Computed values

* MnOsAl in P4/nmm: PBEsol elastic constant C33 287.7 GPa, elastic constant C44 201.4 GPa, Poisson's ratio (Hill average) 0.272, longitudinal speed of sound in a polycrystal 5.998 km/s, transverse speed of sound in a polycrystal 3.357 km/s, elastic Debye temperature 480.1 K
* Al2In3Zr3 in P-62m: HSE06 elastic constant C33 169.0 GPa, elastic constant C44 99.65 GPa, Poisson's ratio (Hill average) 0.234, longitudinal speed of sound in a polycrystal 5.207 km/s, transverse speed of sound in a polycrystal 3.067 km/s, elastic Debye temperature 367.5 K
* Nb4TaTiN6 in P-6m2: PBEsol elastic constant C33 670.3 GPa, elastic constant C44 179.3 GPa, Poisson's ratio (Hill average) 0.251, longitudinal speed of sound in a polycrystal 8.085 km/s, transverse speed of sound in a polycrystal 4.659 km/s, elastic Debye temperature 708.9 K
* TaZrBa2O6 in P4/mmm: PBEsol elastic constant C33 349.6 GPa, elastic constant C44 74.99 GPa, Poisson's ratio (Hill average) 0.277, longitudinal speed of sound in a polycrystal 6.290 km/s, transverse speed of sound in a polycrystal 3.495 km/s, elastic Debye temperature 480.3 K
* Cu4CaP2 in R-3m: PBEsol elastic constant C33 148.9 GPa, elastic constant C44 36.23 GPa, Poisson's ratio (Hill average) 0.346, longitudinal speed of sound in a polycrystal 5.095 km/s, transverse speed of sound in a polycrystal 2.470 km/s, elastic Debye temperature 340.1 K
* Ru3Nb2Mo in P4/mmm: PBEsol elastic constant C33 338.7 GPa, elastic constant C44 63.66 GPa, Poisson's ratio (Hill average) 0.401, longitudinal speed of sound in a polycrystal 5.625 km/s, transverse speed of sound in a polycrystal 2.285 km/s, elastic Debye temperature 311.4 K
* HfGa2ZnN4 in I-42m: PBEsol elastic constant C33 252.9 GPa, elastic constant C44 86.56 GPa, Poisson's ratio (Hill average) 0.327, longitudinal speed of sound in a polycrystal 5.933 km/s, transverse speed of sound in a polycrystal 3.011 km/s, elastic Debye temperature 435.3 K
* Zr6IrPd in I4/mmm: PBEsol elastic constant C33 152.0 GPa, elastic constant C44 73.62 GPa, Poisson's ratio (Hill average) 0.320, longitudinal speed of sound in a polycrystal 4.722 km/s, transverse speed of sound in a polycrystal 2.429 km/s, elastic Debye temperature 299.4 K
* LaBiO2S in P3m1: PBEsol elastic constant C33 158.7 GPa, elastic constant C44 54.10 GPa, Poisson's ratio (Hill average) 0.318, longitudinal speed of sound in a polycrystal 4.779 km/s, transverse speed of sound in a polycrystal 2.470 km/s, elastic Debye temperature 310.1 K
* ZrPdNiSi2 in I-4m2: PBEsol elastic constant C33 294.9 GPa, elastic constant C44 83.89 GPa, Poisson's ratio (Hill average) 0.321, longitudinal speed of sound in a polycrystal 6.228 km/s, transverse speed of sound in a polycrystal 3.200 km/s, elastic Debye temperature 437.7 K
* ordered TiSSe0.5Te0.5 in P3m1: rVV10 elastic constant C33 48.60 GPa, elastic constant C44 12.32 GPa, Poisson's ratio (Hill average) 0.255
* Ru3WSi4 in R3: PBEsol elastic constant C33 447.4 GPa, elastic constant C44 83.77 GPa, Poisson's ratio (Hill average) 0.304, longitudinal speed of sound in a polycrystal 6.342 km/s, transverse speed of sound in a polycrystal 3.367 km/s, elastic Debye temperature 473.8 K